* scheelite-type AgReO4: DFT-r2SCAN volumetric mass density 7.13 g/cm³, ΔE vs. competing phases -147 meV per atom, cohesion energy 5.04 eV per atom; vs experiment: density 7.05 g/cm³ (298 K)